Calculations on the Ti2RuAu (110) surface (No. 123) (4.3 Å thick layer) with HSE12s+SOC yield a calculated band-gap energy of 0.0 eV.
Calculations on the (100) surface of KAgSe (P4/nmm) (4.4 Å film) with PBEsol yield a valence band maximum below the vacuum level of 2.5 eV.
Calculations on Ta incorporated on the Y sublattice (TaY) (site 2 of 2) in Y3Pd12In (No. 123) (1 of 6 replaced) with PBEsol yield a density of states within about 0.4 eV of the Fermi energy of 0.546 states/eV per atom.
With LDA, we obtain for the Ga2PSb (010) surface (No. 12) (7.3 Å thick layer) (remark: doubtful: it includes the strain energy of another functional's geometry) a surface energy γ of 0.7 J/m².
Calculations on Pb incorporated on the Mg sublattice (PbMg) in MgGa (No. 63) (1 of 12 replaced) with mBEEF yield a density of states within about 0.4 eV of the Fermi energy of 0.307 states/eV per atom.
Calculations on Bi substituting for Cd in chalcopyrite CdGeAs2 (I-42d) (1 in 8) with HSE06 (remark: doubtful: it includes the strain energy of another functional's geometry) yield a substitution energy E_sub of 2.2 eV.
With LDA, we obtain for Mg incorporated on the Mo sublattice (MgMo) in WC-type MoN (1 of 27 replaced) a density of states within about 0.4 eV of the Fermi energy of 0.522 states/eV per atom.
Calculations on IrIn3 (No. 62) with r2SCAN+D3(BJ)-ATM yield an enthalpy of formation of -0.3 eV atom⁻¹.